Simulation summary

| Compound | Symmetry | System | Theory | Unit-cell parameter a [Å] | Lattice constant c [Å] | Calculated density [g/cm^3] | Average nearest-neighbor distance ⟨dNN⟩ [Å] | Minimum first-shell distance around N [Å] | d_max from N to its first coordination shell [Å] | observed |
|---|---|---|---|---|---|---|---|---|---|---|
| wurtzite GaN | P63mc | +0.8% biaxial strain in the (11-20) plane | GGA-PBEsol | 3.198 | 5.227 | 6.046 | 1.950 | 1.950 | 1.963 | unstrained GaN (P63mc): a = 3.189, c = 5.186 Å (300 K); unstrained GaN (wurtzite, P63mc): density = 6.1 g/cm³ (300 K) |